DFT results

compound  case  functional  remark  result
F-terminated Si(100)-(2×1) (one F per dimer atom)  C atom (in C9H17HfN2; bonded to H, 2 C and Hf; one of 5 alike) of reacted HfCp(NMe2)3 (split into C9H17FHfN2 (with F from the slab, with no bond to the surface) and C2H6N (on Si)), at a coverage of 0.85/nm²  r2SCAN ΔSCF on r2SCAN+rVV10 geometries  not checked against measurements; other products may be lower  C 1s ΔBE relative to C bound to H, 2 C and Hf in gaseous CpHf[N(CH3)2]3 0.48 eV; initial-state part of the C 1s shift (relative to C bonded to H, 2 C and Hf in gaseous HfCp(NMe2)3) 1.37 eV; C 1s CLS, final-state (screening) term, relative to C bonded to H, 2 C and Hf in gaseous HfCp(NMe2)3 -0.89 eV
gas-phase ligand exchange Ru(CH3)Cp(CO)2 + Al(CH3)3 → Ru(CH3)2(CO)2 + Al(CH3)2Cp  -  transition-state theory with Eckart tunneling on PBE0-D3(BJ)//ωB97X-D3(BJ)  not checked against measurements; in ωB97M-V at 300 °C it's limited by the products' separation, so only an upper bound  log10(k∞/cm³ molecule⁻¹ s⁻¹) at 100 °C -35.6; log10(k∞/cm³ molecule⁻¹ s⁻¹) at 200 °C -29.6; log10(k∞/cm³ molecule⁻¹ s⁻¹) at 300 °C -25.8; log10(k∞/cm³ molecule⁻¹ s⁻¹) at 400 °C -23.7